Calculated properties

DD-RSH-CAM predicts that an yttrium dopant on an aluminum site (Y_Al) in rhombohedral lanthanum aluminate (remark: a further charge may be stable) has a lowest stable charge of 0.00 e. HSE06 predicts that the aluminum-aluminum pair (Al_Hf–Al_Hf) in monoclinic hafnium oxide (charge -1, spin 1/2, about C1 symmetry, nucleus: Hf with 7 O at 2.09 to 2.24 Å, 3.38 Å from the atom with the most spin) (remark: this charge is never the stable one; the isotropic part lacks core polarization) has a principal ¹⁷⁷Hf hyperfine value (smallest in size) of -4.20 MHz, a principal ¹⁷⁷Hf hyperfine value (middle in size) of -4.34 MHz and a principal ¹⁷⁷Hf hyperfine value (largest in size) of -4.81 MHz. r2SCAN+rVV10 predicts that initially bare monoclinic WO3(001), after adsorbing 0.9 HCl per nm² (1.08 nm² cell) has a mean Bader charge (added H bonded to 1 O) of 0.63 e and a mean H-O bond length (added H bonded to 1 O) of 1.022 Å. G0W0@ωB97X-D3(BJ)//ωB97X-D3(BJ) predicts that gaseous HfCp(NH2)2 (name: diamido(cyclopentadienyl)hafnium) (remark: not checked against measurements) has a binding energy of occupied level 13 (counted from the highest, with levels of like energy grouped) of 25.1 eV, a binding energy of occupied level 14 (counted from the highest, with levels of like energy grouped) of 26.9 eV, a binding energy of occupied level 15 (counted from the highest, with levels of like energy grouped) of 39.0 eV and a binding energy of occupied level 16 (counted from the highest, with levels of like energy grouped) of 39.4 eV. LDA gives planar-constrained hexagonal h-Al0.75Sc0.25N doped with Zr on 6.25% of cation sites and charge-balanced by 2.08% cation vacancies (epitaxially strained to the (0001) plane of the wurtzite phase at -1% biaxial strain, single Al32Sc12Zr3N48 SQS) (remark: not checked against measurements) a lattice constant a of 3.228 Å and a lattice constant c of 4.476 Å. PBEsol ΔSCF on r2SCAN+rVV10 geometries gives a C atom (bonded to 3 H and N; one of 4 alike) of intact adsorbed SiMe2(NMe2)2 on bare Cu(100) (coverage 0.99 per nm²) (remark: not checked against measurements; the hole is probably overscreened in this small cell) a core-level C 1s binding-energy shift (relative to C bonded to 3 H and N in gaseous SiMe2(NMe2)2, after adding the adsorbate-free surface's work function) of -0.45 eV. rev-vdW-DF2//r2SCAN+rVV10 gives the reaction Sc* + 3 F* + DME(g) → Sc vacancy + ScF3(DME)(g) (DME = 1,2-dimethoxyethane) at a top Sc atom (originally bonded to 5 F) on ScF3(100) at its fivefold site (simulation cell with a 1.62 nm² cross-section parallel to the surface) (remark: not checked against measurements; includes a rearrangement of the surface; the vacancy's form may be peculiar to r2SCAN+rVV10) an overall reaction energy per atom removed of 3.26 eV. r2SCAN predicts that a rhenium dopant on a zirconium site (Re_Zr) in HZO (HfZrO4) (Cmmm, no. 65) has a distance from the Re atom to its nearest neighbour, O (charge -1) of 2.07 Å, a displacement of the Re atom from the lattice site (charge -1) of 0.00 Å, a distance from the Re atom to its nearest neighbour, O (charge -2) of 2.07 Å, a displacement of the Re atom from the lattice site (charge -2) of 0.19 Å, a distance from the Re atom to its nearest neighbour, O (charge -3) of 2.06 Å and a displacement of the Re atom from the lattice site (charge -3) of 0.25 Å.